Compound & Case & Theory & Remark & Result \\
\hline
a free-standing (001) film of 6 cation layers cut from monoclinic (P21/c) Hf0.5Zr0.5O2 & Hf and Zr in alternate planes, 2×1 cell, bare, doped with 2 Sm for Hf and 1 O vacancy per 53 Å² cell, dopants in the middle layers & r2SCAN+rVV10 & not checked against measurements & mean change on doping in the bond vectors of cation layer 1, counted from the face with the higher vacuum level before doping 0.31 angstrom; mean change on doping in the bond vectors of cation layer 2, counted from the face with the higher vacuum level before doping 0.51 angstrom; mean change on doping in the bond vectors of cation layer 3, counted from the face with the higher vacuum level before doping 0.56 angstrom; mean change on doping in the bond vectors of cation layer 4, counted from the face with the higher vacuum level before doping 0.21 angstrom; mean change on doping in the bond vectors of cation layer 5, counted from the face with the higher vacuum level before doping 0.09 angstrom; mean change on doping in the bond vectors of cation layer 6, counted from the face with the higher vacuum level before doping 0.06 angstrom \\
Ru(dmbd)(CO)3 adsorbed on Al/Ru-terminated RuAl(110) & dmbd: 2,3-dimethylbutadiene & detailed balance with unit sticking on r2SCAN+rVV10//rev-vdW-DF2 & the same calculation in rev-vdW-DF2 missed its lab check on binding energies; some starts fell apart, so it may be short-lived; the slab's lower magnetic state isn't used & log₁₀ of the desorption rate coefficient in s⁻¹ at 200 °C -18.0; log₁₀ of the desorption rate coefficient in s⁻¹ at 300 °C -11.3; log₁₀ of the desorption rate coefficient in s⁻¹ at 400 °C -6.6 \\
aqueous conversion of [Cd(C2H3N3)2(H2O)4]²⁺ (octahedral, singlet, ligand bound by 2 ring N, protonated at ring N ×2) to [Cd(C2H3N3)2(H2O)3]²⁺ (trigonal bipyramidal, singlet, ligand bound by 2 ring N, protonated at ring N ×2) & balanced by liquid water; ligand, in any protonation state: 1,2,4-triazole & LC-ωPBE-D3(BJ)/SMD//B3LYP-D4 with no outer waters & not checked against measurements & ΔG° at 25 °C 7.9 kJ/mol \\
α-quartz silicon(IV) oxide & Mg-Ge pair (Mg_Si–Ge_Si), charge -1, spin 1/2, about C1 symmetry, nucleus: Ge with 4 O at 1.73 to 1.74 Å, part of the defect, 1.74 Å from the atom with the most spin & DD-PBE0 on HSE06 geometries & HSE06, which gave the structure, may spread the hole too far; the isotropic part lacks core polarization & a_iso(⁷³Ge) 21.3 MHz; uniaxial part (A∥ − A_iso)/2 of the Ge-73 hyperfine tensor -0.38 MHz \\